Computed values

## AlGaSb2 (space group P3m1)
r²SCAN+rVV10 results
BTE-calculated LTC along the a axis at 300 K using r2SCAN: 29.85 W/(m·K)
κ_ph(300 K) parallel to b from the Peierls–Boltzmann equation at the r²SCAN level: 29.85 W/(m·K)
phonon thermal conductivity along the c axis at 300 K from r2SCAN Boltzmann transport calculations: 21.75 W/(m·K)
phonon mean free path at 50% cumulative lattice thermal conductivity at 300 K (BTE, r2SCAN): 337.0 nm
average lattice thermal conductivity κ_L at 300 K without isotope scattering (Boltzmann transport equation, r2SCAN): 27.77 W/(m·K)
four-phonon scattering fraction for heat-carrying modes at 300 K from the Boltzmann transport equation with r2SCAN: 18.0 %

## CoCaSrN2 (space group C2/m)
r2SCAN results
remark: without scattering by spins
BTE-calculated LTC along the a axis at 300 K using r2SCAN: 5.03 W/(m·K)
κ_ph(300 K) parallel to b from the Peierls–Boltzmann equation at the r²SCAN level: 7.15 W/(m·K)
phonon thermal conductivity along the c axis at 300 K from r2SCAN Boltzmann transport calculations: 5.53 W/(m·K)
average lattice thermal conductivity κ_L at 300 K without isotope scattering (Boltzmann transport equation, r2SCAN): 6.74 W/(m·K)
highest principal lattice thermal conductivity (LTC) at 300 K from an r2SCAN phonon BTE calculation: 8.57 W/(m·K)